DFT results

Calculations on Y3ScGe8 (C222, no. 21) with DFT-PBEsol yield a calculated E_gap of 0.0 eV.